First-principles data

* RuScSi2 in Pnma: DFT (r2SCAN) average Bader volume of Sc 10.4 Å^3, average Bader volume of Ru 19.2 Å^3, average Bader volume of Si 16.1 Å^3